Computed values

[DFT (r2SCAN)] monoclinic MgScNb2N4 (P2/m): Sc 3d PDOS per atom integrated over occupied states = 1.6, centre of gravity of the occupied Sc 3d states with respect to the Fermi energy = -4.30 eV, Nb 4d PDOS per atom integrated over occupied states = 3.3, centre of gravity of the occupied Nb 4d states with respect to the Fermi energy = -4.31 eV, N 2p PDOS per atom integrated over occupied states = 4.3, centre of gravity of the occupied N 2p states with respect to the Fermi energy = -4.88 eV
[r²SCAN+U] monoclinic Ca2YMoO6 (C2/m): mean Bader charge on calcium atoms = 1.60 e, mean Bader charge on yttrium atoms = 2.20 e, mean Bader charge on molybdenum atoms = 2.68 e, mean Bader charge on oxygen atoms = -1.35 e
[hybrid DFT (HSE06)] monoclinic K4NpO2(SO4)2Cl (P2/c): computed smallest direct gap = 4.09 eV
[DFT (r2SCAN)] orthorhombic Fe2RuGe (Pmmm): absolute value of the nuclear quadrupole coupling constant of germanium = 32.6 MHz, highest Ge NQR frequency = 5.39 MHz